Task: estimate the r2SCAN+rVV10 result for the reaction SiF4(g) → SiF3* + F* (dissociative adsorption) at two bonded surface atoms (bare Si and bare Si) on otherwise hydrogen-covered (110) surface of silicon (slab area 1.25 nm² per cell).
Answer: length of the new Si-Si bond in the product 2.33 Å and length of the newly formed F–Si bond in the product 1.62 Å